Simulation summary

wurtzite GaN in P63mc, defect pair of a native nitrogen interstitial and indium substituting for gallium (N_i–In_Ga), net spin 1 μB at charge 0 and 0 μB at charge -1 / DFT-r2SCAN (remark: the pair isn't bound at some charges; such values missed their lab check) / emission width at 0 K (hole capture at charge -1): 0.42 eV
cristobalite-like GeSe2 in I-42d, lithium substituting for germanium (Li_Ge) / DD-RSH-CAM (remark: a charge may not be stable) / transition level above valence band (+1/0): 0.95 eV / transition level below conduction band (+1/0): 1.91 eV / transition level above valence band (0/-1): 1.03 eV / transition level below conduction band (0/-1): 1.82 eV